DFT results

r²SCAN+rVV10 gives the reaction OctPO3H2 → C8H18O3P* + H* (by O-H scission; OctPO3H2 = octylphosphonic acid) on pristine W(110) (in-plane cell area 1.48 nm²) (remark: not checked against measurements) a reaction energy from the separated reactants to the adsorbed products of -4.16 eV.
ωB97M-V/SMD//B3LYP-D4 predicts that Si-H bond breaking in SiF3-H (etchant: HF, solvent: water) (3 additional explicit water molecules, 1 M etchant, associative mechanism) (remark: this method missed its lab check) has a relative Gibbs energy of the pre-reactive complex (25 °C, separated reactants as zero) of 28.6 kJ mol⁻¹, a ΔG(INT1, adduct) at 25 °C relative to separated reactants of -1.0 kJ mol⁻¹, a ΔG of TS2 vs. separated reactants (Si–O formation, 25 °C) of 24.6 kJ mol⁻¹, a Gibbs free energy change from the separated reactants to the second intermediate, an adduct, at 25 °C of 19.1 kJ mol⁻¹, a Gibbs energy of the third transition state relative to the separated reactants (Si-H breaks and H transfer, 25 °C) of 47.3 kJ/mol and a Gibbs free energy change from the separated reactants to the product complex at 25 °C of -82.7 kJ mol⁻¹.
HSE06 on r²SCAN+rVV10 geometries gives ZrO2 with the monoclinic P21/c structure, Ca acceptors on 3.12% of the cation sublattice, O-site vacancies (1.56%) providing charge compensation (εxx = εyy = -2% referred to the polar phase's (001) plane, this phase's own lowest-energy orientation, one SQS realization, Zr31CaO63) (remark: not checked against measurements) a calculated Eg (counting any defect levels) of 5.26 eV.
r²SCAN-D4//ωB97X-D3(BJ) gives the OsF4 + O channel of gas-phase OsOF4 dissociation (remark: not checked against measurements; a ground state's spin is unsure) a ΔE_diss(0 K) of 5.13 eV.
ωB97M-V//ωB97X-D3(BJ) predicts that the gas-phase dissociation YCl2(OMe)⁻ → YCl(OMe)⁻ + Cl (remark: not checked against measurements) has a reaction energy for dissociation at 0 K of 5.23 eV.
r²SCAN+rVV10//rev-vdW-DF2 predicts that the reaction SiH2I* → SiH2* + I* on Mo(110) (remark: not checked against measurements) has a reaction energy E_rxn, non-interacting separate adsorbates of -1.59 eV.
rev-vdW-DF2 on r²SCAN+rVV10 geometries gives one NH3 molecule in hydrogenated amorphous silicon, with 10% H (modelled as H12Si108) (remark: not checked against measurements; a learned potential made the glass; in some cells counted from a lower form of the glass) a dissolution energy at the most favourable site (referenced to the free gas, negative for binding, 5-cell median) of -1.02 eV.
B2GP-PLYP-D3(BJ)//ωB97X-D3(BJ) gives gaseous ReI2 (name: rhenium diiodide) (remark: not checked against measurements; spin-contaminated) a vertical ionization energy of 8.43 eV.
HSE06 on r²SCAN geometries gives an O atom (bonded to 4 In; 4.00 Å from the defect) at an O vacancy (charge 0; the missing O was bonded to 1 In and 2 Ga; nearest metals Ga at 1.5 Å, In at 1.9 Å, Ga at 2.4 Å, Ga at 2.7 Å and Ga at 3.5 Å) in amorphous In-Ga mixed oxide with a molar In-to-Ga ratio of 3:1 (remark: such values missed their lab check; a learned potential made the glass; the sign means little, as η is near 1) an electric quadrupole coupling constant C_Q of the O-17 nucleus of -1.56 MHz.
DD-PBE0 on HSE06 geometries predicts that a Co substitutional on Ga (Co_{Ga}) in β-gallium oxide (C2/m) (charge +1, spin 1/2, on the Ga site with 6 O at a mean 2.00 Å, about Cs symmetry, nucleus: Ga with 4 O at 1.82 to 1.90 Å, 3.3 Å from the atom with the most spin) has an e²qQ/h for ⁶⁹Ga of 18.4 MHz and a Voronoi spin population of the atom of 0.002 electrons.
harmonic transition-state theory on r²SCAN+rVV10//rev-vdW-DF2 gives decomposition of adsorbed CH2NH2 to adsorbed CH2 and adsorbed NH2 on Ni/Si-terminated NiSi(111) (remark: the same calculation in rev-vdW-DF2 missed its lab check on barriers) a log10(k1/s⁻¹), forward step, T = 200 °C of 2.3, a log10(k1/s⁻¹), forward step, T = 300 °C of 4.3, a log10(k1/s⁻¹), forward step, T = 400 °C of 5.7 and a log₁₀(k_−1/s⁻¹), reverse step, per site with θ = 1 for each reacting adsorbate, T = 300 °C of -5.5.
DFT-r2SCAN predicts that Co diffusion by exchange with a vacancy in hexagonal niobium nitride (P-6m2) (N-site substitutional–vacancy pair, vacancy also on the N site) has a Q_Bader(Co), lowest-energy state of -1.23 e, a magnetic moment of the cobalt atom in the minimum-energy configuration of 0.0 Bohr magnetons, a relaxation volume Ω_rel of the lowest-energy state of 9.5 Å^3, a shortest Co–N interatomic distance in the most stable configuration of 2.08 Å and a shortest Co–Nb interatomic distance in the most stable configuration of 2.22 Å.
DFT-r2SCAN gives interstitial Si near the interface of SiO2 on Si3N4 (6.6 Å into the amorphous Si3N4 from interface 2, bonded to 4 N at charge +4, bonded to 1 H + 2 N + 1 Si at charge -2, Fermi level at the VBM of amorphous Si3N4, against Si) (remark: one site in one model; the defect moves or rebonds away from this site; not checked against measurements) a formation energy, charge state 0 of 0.14 eV.
PBEsol + transition-state theory with r²SCAN vibrations predicts that Al divacancy in Al (Fm-3m) (remark: the same calculation in r2SCAN missed its lab check on diffusion in compounds, but not in pure metals) has a log10 of the defect diffusion coefficient in cm²/s at 300 °C of -5.6.
r²SCAN-D4//ωB97X-D3(BJ) gives the gas-phase dissociative ionization e⁻ + SiCl(NH2) → SiCl + NH2⁺ + 2 e⁻ (remark: not checked against measurements) a thermochemical onset at 0 K of 15.40 eV.
r²SCAN with half a core hole gives an O atom (neighbours Ga at 1.84 Å (which has 4 O), Ga at 1.93 Å (5 O), Zn at 2.04 Å (5 O)) in In-Ga-Zn oxide (amorphous, 1:3:2 metal atomic ratio) (pristine, quenched model 1, 1 eV broadening, energies calibrated against the measured ZnO peak) (remark: such values missed their lab check; a learned potential made the glass) an O K-edge XANES onset energy at σ = 0.25 Mb of 531.94 eV, a centre of gravity of the oxygen K-edge X-ray absorption spectrum over 528–548 eV of 539.23 eV, a X-ray absorption peak energy Ep (O K edge, 1st of 6 peaks) of 533.9 eV, an O K-edge XAS peak position (peak 2 of 6) of 535.8 eV, an energy of the 3rd of 6 peaks in the O K-edge XAS spectrum of 537.5 eV and an O K-edge NEXAFS peak position (4th of 6) of 539.6 eV.